## trigonal Pd4TeSe7 in P3m1, trigonal
HSE06 hybrid DFT results
density of states within about 0.4 eV of the Fermi level: 0.298 states/eV per atom
highest zone-centre vibration of the computed cell: 236.5 cm⁻¹
energy of mixing from PdTe2 and PdSe2 in the P-3m1 structure: 4.426 meV/atom

## orthorhombic Ti6Nb2VZn3 in Cmmm, orthorhombic
HISS results
density of states within about 0.4 eV of the Fermi level: 0.807 states/eV per atom

## orthorhombic TiNb2Al9 in Fmmm, orthorhombic
LDA (VWN) results
density of states within about 0.4 eV of the Fermi level: 0.288 states/eV per atom

## tetragonal InMnSn in P4/nmm, tetragonal
r2SCAN meta-GGA results
density of states within about 0.4 eV of the Fermi level: 0.405 states/eV per atom
spin polarisation near the Fermi level: -28.45 %
largest spin moment on one atom: 3.959 μB

## NiS in Fm-3m
MS-PBEl results
density of states within about 0.4 eV of the Fermi level: 0.656 states/eV per atom

## monoclinic MnCoNi2Te8 in C2/m, monoclinic
HSE06 hybrid DFT results
remark: not the ground state
density of states within about 0.4 eV of the Fermi level: 0.313 states/eV per atom
spin polarisation near the Fermi level: 37.88 %
largest spin moment on one atom: 3.897 μB

## CaNbO3 in Imma
DFT-LDA results
density of states within about 0.4 eV of the Fermi level: 0.335 states/eV per atom

## Ba2Ir2CoRhB4 in C222
r2SCAN meta-GGA results
density of states within about 0.4 eV of the Fermi level: 0.287 states/eV per atom
highest zone-centre vibration of the computed cell: 730.2 cm⁻¹
energy of mixing from BaIrRhB2 and BaIrCoB2 in the I-4m2 structure: 3.787 meV/atom

## CaZn2Si2 in I4/mmm
r2SCAN+SOC results
density of states within about 0.4 eV of the Fermi level: 0.184 states/eV per atom

## orthorhombic Nb3CuAu2Zn6 in Cmmm, orthorhombic, ε_[010] = -2.4%, uniaxial
vdW-DF2 results
density of states within about 0.4 eV of the Fermi level: 0.465 states/eV per atom
uniaxial stress, positive in tension: -1.073 GPa

## rhombohedral CaGeIn4Se8 in R3m, rhombohedral
r2SCAN meta-GGA results
density of states within about 0.4 eV of the Fermi level: 0.131 states/eV per atom

## tetragonal Mn8B3C in P422, tetragonal
OFR2 results
density of states within about 0.4 eV of the Fermi level: 1.056 states/eV per atom